Computed values

Formula & Case & Functional & Remark & Result \\
\hline
amorphous Al$_2$O$_3$ surface with OH at an areal density of 7.2 nm⁻² & Al atom (bonded to 3 Cl, and to O of the surface) of intact adsorbed AlCl3, at a coverage of 0.90/nm² & r2SCAN ΔSCF on r2SCAN+rVV10 geometries & not checked against measurements; one small patch, and a learned potential made the glass; the surface is metastable, as it has a lower form; a bond of the surface opens & aluminum 2p3/2 core-electron binding energy shift (ΔCEBE) from Al bonded to 3 Cl in gaseous AlCl$_3$ -2.60 eV; initial-state component of the Al 2p3/2 binding energy shift with respect to Al coordinated by 3 Cl atoms in gaseous AlCl$_3$ -1.71 eV; Al 2p3/2 core-level shift minus its initial-state part, relative to Al bonded to 3 Cl in gas-phase AlCl$_3$ -0.89 eV \\
a-InGaZnO (In:Ga:Zn = 5:1:3) & O atom (bonded to 4 In; to 3 In without the defect; 2.95 Å from the defect) at interstitial H (charge -1; as a hydroxyl; nearest metals In at 2.4 Å, In at 2.6 Å, In at 2.6 Å, Ga at 2.7 Å and In at 3.0 Å) & HSE06 on r2SCAN geometries & such values missed their lab check; a learned potential made the glass; the structure isn't a minimum in HSE06; it may ionize in a larger cell; metals trap two of the electrons, and in HSE06 such forms are almost never as stable as charge +1 & C_Q(¹⁷O) 3.27 MHz \\
aqueous CH2O2 & singlet, protonated at carboxyl O; ligand, in any protonation state: formate & ωB97M-V/SMD//B3LYP-D4 with no outer waters & - & highest occupied molecular orbital (HOMO) energy -11.050 eV; ε$_{LUMO}$ (orbital may be diffuse) 1.097 eV; continuum solvation energy -24.7 kJ/mol; net dipole moment 2.46 D \\
amorphous InGaZnO$_4$ capped with amorphous HfO$_2$ & Ga atom (bonded to 5 O at 1.84 to 2.11 Å; 6.9 Å into the amorphous InGaZnO4 from the interface) in a stack & r2SCAN ΔSCF on HSE06 geometries & atoms' shifts narrowly missed their lab check; one small model of the interface & ΔE$_B$(Ga 2p) referenced to the average line position inside the a-InGaZnO$_4$ layer 0.26 eV \\
wurtzite AlN(0001) thin-film capacitor with its top and bottom Ni(110) electrodes shorted together & ferroelectric: 8 cation layers, single domain, electrodes: FCC Ni strained to the ferroelectric, interfaces: abrupt & RPBE on r2SCAN+rVV10 geometries & not checked against measurements & electric field across the film thickness (negative when opposing the polarisation) -3.1 MV/cm \\
P substituting for Ru at the coincidence interface of RuAl(110) with Si-terminated 3C-SiC(111) & one solute atom per 1.64 nm², matched at 13:20 surface cells, rotated by 16.1°, SiC strained by 0.8% and -1.3% & r²SCAN & this method missed its lab check; an idealized interface, with no sites tried inside the SiC; the host has moments that may be an artifact; includes a transfer of charge that parted faces wouldn't have & change in ideal work of separation per segregant atom, Rice-Wang thermodynamic model, segregant on the SiC fracture surface (negative if embrittling) -1.53 eV; areal change in work of separation caused by the solute (negative if embrittling), solute on the SiC fracture surface -0.15 J/m2 \\
the gas-phase reaction AlMe2(iPr) → AlMe2 + iPr & - & a collision-limit estimate on r2SCAN-D4//PBE0-D3(BJ) & not checked against measurements & log10 of an upper bound on the high-pressure rate constant in s⁻¹ at 200 °C -10.7; log10 of an upper bound on the high-pressure rate constant in s⁻¹ at 300 °C -5.6; log10 of an upper bound on the high-pressure rate constant in s⁻¹ at 400 °C -2.0 \\
fcc Al & vacancy–palladium complex (V$_{\mathrm{Al}}$–Pd$_{\mathrm{Al}}$), lowest-energy state along the hop path & RPBE & a rival form or path lies close; the same calculation in PBEsol missed its lab check & lowest principal elastic dipole moment (positive sign: defect expands the lattice) -5.8 eV; P$_2$, elastic dipole tensor eigenvalue with P$_1$ ≤ P$_2$ ≤ P$_3$ (positive for expansion) -4.2 eV; largest principal value of the elastic dipole tensor (positive for lattice expansion) -4.0 eV \\
gaseous RuF(CO)⁺ & triplet, cation of: carbonylfluororuthenium & B2GP-PLYP-D3(BJ)//ωB97X-D3(BJ) & a ground state's spin is unsure & change in electronic energy from triplet to quintet 0.01 eV \\
fivefold-coordinated site on the α-AlF$_3$ (01-12) surface & ligand transfer F* + Sn(acac)2 → acac* + SnF(acac), which hands acac to a top Al atom (originally bonded to 5 F), 1.92 nm² slab cell & HSE06-D3(BJ)//r2SCAN+rVV10 & r2SCAN+rVV10 missed its lab check on barriers; a higher saddle may lie on the way; a lower path may exist; the saddle covers only a later part of the step; the saddle covers only part of the step; the saddle may be that of another motion & transition-state energy relative to the adsorbed products 0.69 eV \\
dissociative electron attachment to gas-phase SiFClI yielding I⁻ and SiFCl & - & B2GP-PLYP-D3(BJ)//ωB97X-D3(BJ) & not checked against measurements & 0 K thermochemical threshold energy -1.58 eV \\
sodium–ruthenium neutral-atom pair in isolation & lowest-lying state found, measured from the free-atom dissociation limit & scalar-relativistic CCSD(T) & not checked against measurements & two-body interaction energy at 0.6 Å separation 524.9 eV; two-body interaction energy at 0.7 Å separation 311.5 eV; two-body interaction energy at 0.8 Å separation 195.7 eV; two-body interaction energy at 0.9 Å separation 127.5 eV; two-body interaction energy at 1 Å separation 82.63 eV; two-body interaction energy at 1.1 Å separation 53.52 eV \\